DFT results

At the LDA level, the (001) surface of NaRuPb2O6 in P21/c (16.1 Å film) shows a density of states within about 0.2 eV of the Fermi energy of 0.342 states/eV per atom, a spin polarization around the Fermi energy of 31.84 % and a maximum spin magnetic moment on a single atom of 0.857 μ_B.

According to HISS, a (010) film of Mg2PtAg3O6 (~14 Å thick ({11-20} of the parent hexagonal lattice), outermost Mg replaced by Ca) has a density of states within about 0.2 eV of the Fermi energy of 0.336 states/eV per atom.